Computed values

LAK on r²SCAN geometries run on InGaZnO₄ in the amorphous phase, nearest metal to an H on metal at an O vacancy holding one H (charge +1) (remark: such values missed their lab check; a learned potential made the glass; some sites include a lasting rearrangement of the glass) finished: size of the quadrupole coupling C_Q of ⁷¹Ga (mean over 22 sites where that is Ga) = 14.4 MHz, size of the quadrupole coupling C_Q of ⁷¹Ga (lowest of 22 sites where that is Ga) = 5.7 MHz, size of the quadrupole coupling C_Q of ⁷¹Ga (highest of 22 sites where that is Ga) = 21.6 MHz, scatter (1σ) of the size of the quadrupole coupling C_Q of ⁷¹Ga (over 22 sites where that is Ga) = 4.7 MHz, size of the quadrupole coupling C_Q of ⁷¹Ga (mean over the 15 sites where it's bonded to 3 O and 1 H) = 12.9 MHz, size of the quadrupole coupling C_Q of ⁷¹Ga (mean over the 7 sites where it's bonded to 4 O and 1 H) = 17.7 MHz
r²SCAN+rVV10 run on clean ruthenium (0001) surface, reaction [C5H6O2]H* + Ru(EtCp)(dmpd) → [C5H6O2]Ru(EtCp)* + Hdmpd (Ru(EtCp)(dmpd) = (2,4-dimethylpentadienyl)(ethylcyclopentadienyl)ruthenium) at a full inhibitor layer of acetylacetone (enol) (bound by Hacac → C5H7O2* + ½ H2; 2.5 per nm²), less one molecule per cell,, supercell area of 1.57 nm² (remark: not checked against measurements) finished: transition-state energy (relative to the separated reactants) = 1.43 eV, activation barrier (from the adsorbed state) = 2.52 eV, reaction energy (from the separated reactants to the adsorbed products) = 0.54 eV, reaction energy (from the separated reactants to the separated products) = 1.88 eV
r²SCAN run on amorphous 3:1:1 indium-gallium-zinc oxide, O atom (bonded to 3 In and 1 Zn; 3.77 Å from the defect) at an O vacancy (charge +2; the missing O was bonded to 3 In; nearest metals In at 2.2 Å, In at 2.2 Å, In at 2.7 Å, In at 3.4 Å and In at 3.6 Å) (remark: not checked against measurements; a learned potential made the glass; includes a lasting rearrangement of the glass; without the cell's charged background, about 0.2 eV higher per unit of positive charge; with the core hole its sign may differ) finished: initial-state O 1s binding-energy shift (relative to its element's mean in the defect-free film) = 0.37 eV, initial-state O 1s binding-energy shift (relative to the same atom without the defect) = 0.31 eV
LAK with a full core hole on r²SCAN geometries run on Ga₂O₃ in the amorphous phase, O atom (neighbours Ga at 1.85 Å (which has 4 O), Ga at 1.97 Å (5 O), Ga at 2.13 Å (6 O)), sample 3, generated by quenching, no defect introduced, smeared by 1 eV, energy axis anchored to the peak position measured for ZnO (remark: such values missed their lab check; a learned potential made the glass) finished: onset of the O K-edge absorption (where the cross-section reaches 0.25 Mb) = 532.64 eV, centroid of the O K-edge absorption (over 528 to 548 eV) = 538.49 eV, peak energy of the O K-edge absorption (1st of 2 peaks) = 534.6 eV, peak energy of the O K-edge absorption (2nd of 2 peaks) = 538.3 eV
ωB97X-D3(BJ) run on gas-phase reaction Mo(MeCp)(CO)(NO) + B(OH)(OSiH3)2 → MoH(OB(OSiH3)2)(MeCp)(CO)(NO), second reactant: a molecular model of boron's hydroxyl; surface modeled: silica finished: reaction entropy at 298 K and 1 bar = -202.0 J/(mol K), zero-point contribution to the reaction enthalpy = -3.0 kJ/mol
r²SCAN+rVV10 run on (101̄4) surface of NiCl₂, ligand transfer Cl* + Zn(C2H5)2 → C2H5* + ZnCl(C2H5), which hands C2H5 to a top Ni atom (originally bonded to 5 Cl), cell area 1.44 nm² (remark: not checked against measurements) finished: adsorption energy before reaction (negative if bound) = -0.93 eV, reaction energy (from the separated reactants to the separated products, in the surface's lowest form found) = 0.59 eV
HSE06 on r²SCAN+rVV10 geometries run on zinc blende GaN with Si on 18.8% of the cation sites and compensating vacancies on 6.25% of the cation sites, stress-free, one quasi-random Ga36Si9N48 cell (remark: not checked against measurements) finished: highest filled level relative to the wurtzite phase's (aligned at the anions) = 0.33 eV, lowest empty level relative to the wurtzite phase's (aligned at the anions) = -0.26 eV
LDA run on Al,Ta-codoped polar orthorhombic HfO₂ (Pca2₁) with 6.25% Al and 6.25% Ta on the cation sites, no applied stress, random alloy modelled by one Hf₂₈Al₂Ta₂O₆₄ SQS, single-domain, axis convention: 1 the longest axis, 3 parallel to P on the fluorite-referenced branch (remark: not checked against measurements) finished: elastic constant C44 = 91 GPa, elastic constant C55 = 91 GPa, elastic constant C66 = 129 GPa